Calculated properties

Calculations on tetragonal Cs2RbI3 (I4/mmm) with PBE+D3(BJ) yield a mean electron mass of 0.35 m_e. Calculations on monoclinic zirconium silicate (ZrSiO4) (C2) with GGA-PBEsol yield a mean electron mass of 0.67 m_e. With r²SCAN+D3(BJ)-ATM, we obtain for tetragonal BaCaTi2O6 (P4/mmm) (+1.8% shear strain between [110] and [001]) a mean electron mass of 0.62 m_e. With GGA-PBEsol, we obtain for MgCd2Zn2Te5 (Imm2) (-2% biaxial strain in the (001) plane) a mean electron mass of 0.09 m_e. With GGA-PBEsol, we obtain for In2Ga3P5 (R3m) a mean electron mass of 0.11 m_e. With PW91, we obtain for B4 magnesium oxide (at 6 GPa) a mean electron mass of 0.36 m_e. With LDA, we obtain for an atomically thin sheet of molybdenum disulfide (MoS2) a mean electron mass of 0.45 m_e. With PW91, we obtain for an atomically thin sheet of molybdenum diselenide (MoSe2) (+2.4% uniaxial strain in its plane, at right angles to a shortest lattice vector) a mean electron mass of 0.51 m_e. With rev-vdW-DF2, we obtain for tetragonal Cd2PCl (P4mm) a mean electron mass of 0.24 m_e. Calculations on GaAl2PAs2 (Cm) with r²SCAN (remark: doubtful) yield a mean electron mass of 0.33 m_e. Calculations on tetragonal SrPbSn2O6 (I-42m) (-0.5% uniaxial strain along [110]) with GGA-PBE yield a mean electron mass of 0.44 m_e. Calculations on orthorhombic MgCdZn2O4 (Pmm2) with r²SCAN yield a mean electron mass of 0.22 m_e. Calculations on orthorhombic NaTlZn2F6 (Pmm2) (at 5 GPa) with WC yield a mean electron mass of 0.59 m_e. Calculations on orthorhombic ZrTi3O8 (C222) (+1.2% shear strain between [100] and [010]) with GGA-PBE (remark: doubtful: the cells may differ in a second way, such as a distortion that only some of them made, so their differences needn't come from the stated change) yield a mean electron mass of 0.70 m_e. Calculations on rhombohedral LiAgF2 (R-3m) (-2% uniaxial strain along [1-100]) with PBE+D3(BJ) yield a mean electron mass of 1.04 m_e. Calculations on Ga2AlP3 (C222) with GGA-PBE (remark: doubtful) yield a mean electron mass of 0.19 m_e.